AlAu6Ag5 in Cmmm, #65 / r2SCAN / Im ε_inter at ħω = 0.5 eV: 80 / Im ε_inter at ħω = 0.75 eV: 34 / Im ε_inter at ħω = 1 eV: 16 / Im ε_inter at ħω = 1.25 eV: 10 / Im ε_inter at ħω = 1.5 eV: 6.2 / Im ε_inter at ħω = 2 eV: 3.6
Sn4Au4Sc3 in Immm, #71 / r2SCAN / Im ε_inter at ħω = 3 eV: 18 / Im ε_inter at ħω = 5 eV: 6.7
phosphorus in Imma, #74 / r2SCAN / Im ε_inter at ħω = 3 eV: 28 / Im ε_inter at ħω = 5 eV: 12
RuMn2Cr in P4/mmm, #123 / r2SCAN / Im ε_inter at ħω = 0.5 eV: 41 / Im ε_inter at ħω = 0.75 eV: 41 / Im ε_inter at ħω = 1 eV: 29 / Im ε_inter at ħω = 1.25 eV: 28 / Im ε_inter at ħω = 1.5 eV: 24 / Im ε_inter at ħω = 2 eV: 18
BaSrAgAu in F-43m / r2SCAN / Im ε_inter at ħω = 3 eV: 7.1 / Im ε_inter at ħω = 5 eV: 5.1
Pd2NiMg4 in R-3m, #166 / r2SCAN / Im ε_inter at ħω = 0.5 eV: 102 / Im ε_inter at ħω = 0.75 eV: 36 / Im ε_inter at ħω = 1 eV: 29 / Im ε_inter at ħω = 1.25 eV: 22 / Im ε_inter at ħω = 1.5 eV: 19 / Im ε_inter at ħω = 2 eV: 13
SrPdZn2Ge in Imm2 / r2SCAN / Im ε_inter at ħω = 0.5 eV: 16 / Im ε_inter at ħω = 0.75 eV: 25 / Im ε_inter at ħω = 1 eV: 24 / Im ε_inter at ħω = 1.25 eV: 20 / Im ε_inter at ħω = 1.5 eV: 24 / Im ε_inter at ħω = 2 eV: 16
GaPdNiLa in P-3m1, #164 / r2SCAN / Im ε_inter at ħω = 3 eV: 11 / Im ε_inter at ħω = 5 eV: 6.5
InK2Te2 in Cmc2_1, #36 / r²SCAN+rVV10 / Im ε_inter at ħω = 3 eV: 4.0 / Im ε_inter at ħω = 5 eV: 6.4
GaZrSc2C in P4/mmm, #123 / r2SCAN / Im ε_inter at ħω = 0.5 eV: 0.98 / Im ε_inter at ħω = 0.75 eV: 0.57 / Im ε_inter at ħω = 1 eV: 1.6 / Im ε_inter at ħω = 1.25 eV: 7.0 / Im ε_inter at ħω = 1.5 eV: 14 / Im ε_inter at ħω = 2 eV: 21
CuGa3 in P4/mmm / r2SCAN / Im ε_inter at ħω = 0.5 eV: 97 / Im ε_inter at ħω = 0.75 eV: 58 / Im ε_inter at ħω = 1 eV: 70 / Im ε_inter at ħω = 1.25 eV: 80 / Im ε_inter at ħω = 1.5 eV: 57 / Im ε_inter at ħω = 2 eV: 26
Ga8Cu2Ni3 in Cmmm, #65 / r2SCAN / Im ε_inter at ħω = 3 eV: 16 / Im ε_inter at ħω = 5 eV: 8.1